ferroelectric lithium metatantalate [R3c], substitutional vanadium on the Ta site by DFT-HSE06 -> distance from the V atom to its nearest neighbour, O (charge 0) 1.71 Å, displacement of the V atom from the lattice site (charge 0) 0.13 Å, distance from the V atom to its nearest neighbour, O (charge -1) 1.74 Å, displacement of the V atom from the lattice site (charge -1) 0.07 Å, distance from the V atom to its nearest neighbour, O (charge -2) 1.97 Å, displacement of the V atom from the lattice site (charge -2) 0.05 Å
tetragonal BaTiO3 [P4mm], vanadium (V, which isn't a vacancy) on Ti's site by DD-RSH-CAM (remark: the perfect host is probably unstable at 0 K) -> distance from the V atom to its nearest neighbour, O (charge -3) 2.01 Å, displacement of the V atom from the lattice site (charge -3) 0.10 Å